| compound | symmetry | case | method | remark | result |
|---|---|---|---|---|---|
| Cu2IrO6 | Pnnm | - | r²SCAN | - | quadrupole coupling size (Ir) 281 MHz; highest NQR line (Ir) 142 MHz |
| BiMnO3 | Cc | - | r2SCAN+U | - | net spin moment (with spin-orbit coupling) 3.99 μB per formula unit |
| Sr₃PtAg₃ | C2/m | - | r²SCAN | - | field gradient Vzz (Pt) 17.4 ×10²¹ V/m²; field gradient's asymmetry (Pt) 0.47 |
| Mg₁₄FeVO₁₆ | P4/mmm | - | r²SCAN | - | slowest magnon speed 1.7 km/s |
| ZnGaAlSe₄ | I4̄ | - | r²SCAN | - | hole polaron mass 1.0 m_e |
| a-Fe₇₁Ta₈B₂₁ | - | - | r²SCAN | a learned potential made the glass; the density missed its lab check | Young's modulus 174.893 GPa; mean coordination by solid-angle shells 12.175; mean bond length by solid-angle shells 2.503 Å |
| MnCoRuSn | F4̄3m | - | r2SCAN + SOC | - | orbital moments (spins along [1 −1 1], Mn) 0.022 μB; orbital moments (spins along [1 −1 1], Co) 0.049 μB; orbital moments (spins along [1 −1 1], Ru) -0.002 μB; orbital moments (spins along [1 −1 1], Sn) -0.002 μB; orbital moments (spins along [110], Mn) 0.023 μB |
| Mn₃CoIr₁₂ | P4/mmm | - | r2SCAN + SOC | - | orbital moments (spins along c, Co) 0.061 μB; orbital moments (spins along [110], Co) 0.049 μB |
| AuIn8Sn2 | C2/m | - | r²SCAN | - | energy above hull 81 meV/atom |
| (100) CaBi₂O₆ surface | P4₂/mnm | top layer O, then 2 O and CaBi₂ | r²SCAN | - | tensile surface stress averaged over directions -0.6 N/m |
| In₂CrWO₈ | Cmmm | - | r2SCAN + SOC | - | magnetic anisotropy constant 0.15 MJ/m³; magnetic anisotropy energy 0.13 meV per magnetic atom |
| Y₃Mg₃AuAl₂ | P6̄2m | - | r²SCAN | - | field gradient Vzz (Au) 2.42 ×10²¹ V/m²; field gradient's asymmetry (Au) 0.00; quadrupole coupling size (Au) 32.0 MHz; highest NQR line (Au) 16.0 MHz |
| CaAu₂F₈ | P4/mcc | - | r²SCAN | - | electron polaron mass 9.1 m_e |
| F-43m CuCl(110) on Fd-3m Si(110), fit 2 | - | - | r2SCAN+rVV10 | - | interface dipole 0.39 eV |
| Cu₂CdGeTe₂Se₂ | Fmm2 | Mn(Cu), growth conditions giving the lowest defect formation energy | r2SCAN+rVV10 with HSE06 band edges | further charges may be stable | formation energy with Fermi level in mid gap 0.60 eV |
| Ti₂FePtSb₂ | I4̄2d | - | HSE06 + SOC | - | undoped conductivity over relaxation time (a, 900 K) 0.0013 ×10¹⁸ per Ω m s; undoped conductivity over relaxation time (c, 900 K) 0.00066 ×10¹⁸ per Ω m s |
| ordered Mg₀.₅Zn₀.₅F₂ | Pnc2 | - | r²SCAN | signs depend on the cell's orientation | ions' part of the Pockels coefficient (r13) 0.04 pm/V |
| Zr5Co4Ni | P4/mmm | - | r2SCAN + SOC | - | magnetic anisotropy constant -0.13 MJ/m³; magnetic anisotropy energy -0.032 meV per magnetic atom |
| BaHgF₆ | R3̄m | - | r²SCAN | - | field gradient Vzz (Hg) -8.04 ×10²¹ V/m²; field gradient's asymmetry (Hg) 0.00 |
| Sc₂CoNiC | P4/mmm | - | r²SCAN | - | Curie Weiss temperature 376 K |
| stibiocolumbite (NbSbO₄) | - | W(Nb), growth conditions giving the lowest defect formation energy | r2SCAN with HSE06 band edges | further charges may be stable | formation energy with Fermi level at valence band top (charge +1) -2.41 eV; formation energy with Fermi level at valence band top (charge 0) 0.62 eV |
| Mn₃Pd₄Pt | Cmmm | - | r2SCAN + SOC | - | magnetic anisotropy constant 1.80 MJ/m³; magnetic anisotropy energy 0.45 meV per magnetic atom; magnetic anisotropy field 11 T; magnetic hardness parameter 3.76; bound on the energy product 32 kJ/m³ |
| Cs₂Ni₃S₄ | P6₃/mmc | Ba(Cs) | HSE06 | further charges may be stable | transition level above valence band (+1/0) 1.24 eV; transition level below conduction band (+1/0) 1.14 eV |
| Sc₃Au | Immm | - | r²SCAN | - | field gradient Vzz (Au) -15.7 ×10²¹ V/m²; field gradient's asymmetry (Au) 0.88; quadrupole coupling size (Au) 208 MHz; highest NQR line (Au) 117 MHz |